First-principles data

Q: What does r2SCAN+SOC give for the (11-20) face of InB3N4 (P3m1) (6.9 Å thick film)?
A: The conduction band minimum below the vacuum level is 4.47 eV.

Task: estimate the PBEsol result for antimony incorporated on the calcium sublattice (Sb_Ca) in a sheet of CaFAt (substituted fraction x = 1/8) (remark: doubtful).
Answer: conduction band minimum below the vacuum level 4.29 eV

Task: estimate the GAM result for a sheet of TiSnS3Se (remark: doubtful).
Answer: conduction band minimum below the vacuum level 5.49 eV

Task: estimate the HISS+SOC result for the (110) face of Sr2V2O7 (C2/m) (17.6 Å thick film).
Answer: conduction band minimum below the vacuum level 2.24 eV

Q: What does LDA+U give for the (010) face of Li3SbNi2O6 (C2/m) (4.5 Å thick film)?
A: The conduction band minimum below the vacuum level is 3.78 eV.

Task: estimate the HISS+SOC result for selenium incorporated on the tellurium sublattice (Se_Te) in a sheet of GeTe (6.25% Se-doped) (remark: doubtful: differences from other cells or methods may come from unequal k-meshes, smearings or other settings).
Answer: conduction band minimum below the vacuum level 3.39 eV

Task: estimate the HSEsol result for cadmium incorporated on the mercury sublattice (Cd_Hg) in a sheet of HgI2 (substituted fraction x = 1/8).
Answer: conduction band minimum below the vacuum level 4.01 eV

Task: estimate the PBEsol result for the (100) face of BeZnSe2 (Pmn21) (9.5 Å thick film).
Answer: conduction band minimum below the vacuum level 3.58 eV

Task: estimate the HSE06 result for the (100) face of Sr3SeTe2 (Immm) (9.1 Å thick film).
Answer: conduction band minimum below the vacuum level 2.15 eV

Task: estimate the HLE17 result for a 2D sheet of ordered Sb2S0.5Te2.5 (Cm) (1 layer thick) (remark: doubtful).
Answer: conduction band minimum below the vacuum level 5.15 eV

Task: estimate the r2SCAN result for the (010) face of blossite (Cu2V2O7) (10.2 Å thick film) (remark: not the ground state).
Answer: conduction band minimum below the vacuum level 6.23 eV

Q: What does rVV10 give for a 2D sheet of LaH2I (P-3m1) (number of layers: 2)?
A: The conduction band minimum below the vacuum level is 4.03 eV.

In the lab, V2O5 (Pmmn) shows an electron affinity of 6.46 eV.
Q: What does LDA give for a sheet of V2O5 (C2/m) (1 layer)?
A: The conduction band minimum below the vacuum level is 7.05 eV.

Task: estimate the r2SCAN result for the (100) face of GaAl2BN4 (I-4) (4.2 Å thick film).
Answer: conduction band minimum below the vacuum level 3.61 eV

Q: What does LDA give for the (010) face of Mg2ZnTe3 (Cc) (20.1 Å thick film)?
A: The conduction band minimum below the vacuum level is 3.96 eV.

Task: estimate the r2SCAN result for the (010) face of ordered In0.5Ga0.5As0.75Sb0.25 (Cm) (4.2 Å thick film).
Answer: conduction band minimum below the vacuum level 3.58 eV

Task: estimate the HSE06 result for the (100) face of RbMgBi (P4/nmm) (9.9 Å thick film).
Answer: conduction band minimum below the vacuum level 2.60 eV

Q: What does r2SCAN give for the (110) face of Fr2Se3 (Cmc21) (19.5 Å thick film)?
A: The conduction band minimum below the vacuum level is 2.58 eV.

Task: estimate the N12 result for the (010) face of ordered CdS0.2Te0.8 (Cm) (9.0 Å thick film).
Answer: conduction band minimum below the vacuum level 3.68 eV

Q: What does HISS give for the (100) face of ordered CdSe0.4Te0.6 (Imm2) (9.0 Å thick film)?
A: The conduction band minimum below the vacuum level is 3.76 eV.

Q: What does HSE06 give for the (010) face of Mn2TiS4 (C2/m) (4.9 Å thick film) (remark: doubtful)?
A: The conduction band minimum below the vacuum level is 5.12 eV.

Q: What does HSEsol give for the (010) face of AgHgSI (P212121) (11.3 Å thick film)?
A: The conduction band minimum below the vacuum level is 3.87 eV.

Task: estimate the r2SCAN result for a neutral Br vacancy (next to 3 V) in a sheet of V2CdBr6 (27-atom cell) (remark: not the ground state).
Answer: conduction band minimum below the vacuum level 3.38 eV

Q: What does LDA give for a sheet of GaS (C2/m) (2 layers)?
A: The conduction band minimum below the vacuum level is 4.03 eV.

Q: What does r2SCAN give for the (010) face of beta-SrHN (9.7 Å thick film)?
A: The conduction band minimum below the vacuum level is 1.45 eV.

Task: estimate the EV93 result for the (100) face of In2STe2 (Imm2) (4.4 Å thick film).
Answer: conduction band minimum below the vacuum level 3.28 eV

Q: What does HSE12+SOC give for the (010) face of CaWO4 (P2/c) (17.3 Å thick film)?
A: The conduction band minimum below the vacuum level is 2.69 eV.

Q: What does rMS-RPBEl give for a 2D sheet of CdI2-type SiS2 (number of layers: 2)?
A: The conduction band minimum below the vacuum level is 4.63 eV.

Q: What does r2SCAN+D3(BJ)-ATM give for the (10-10) face of GaAl2P3 (P31m) (17.3 Å thick film)?
A: The conduction band minimum below the vacuum level is 3.78 eV.

Q: What does HSE06 give for the (010) surface of In3Se2S2 (C2/m) (7.7 Å film)?
A: The conduction band minimum below the vacuum level is 3.64 eV.

Q: What does HLE17 give for a slab model of the (100) surface of BaCuSF (about 8 Å thick, with hydrogen in place of the outermost fluorine)?
A: The conduction band minimum below the vacuum level is 2.32 eV.

Q: What does PBEsol give for the (001) face of spodumene (LiAlSi2O6) (4.9 Å thick film)?
A: The conduction band minimum below the vacuum level is 3.50 eV.